DFT results

## GaN, Si_Ga-Vac_Ga associate, charge -1, spin 1/2, about C1 symmetry, nucleus: Ga with 4 N at 1.92 to 1.96 Å, 1.92 Å from the atom with the most spin, the higher in isotropic coupling's size of 2 such
r²SCAN on HSE06 geometries results
remark: the isotropic part lacks core polarization; in a test radical the isotropic part was over 25% off the all-electron value
A_iso(⁶⁹Ga): -102 MHz
axial hyperfine coupling constant b of ⁶⁹Ga (with A∥ = a + 2b): 1.05 MHz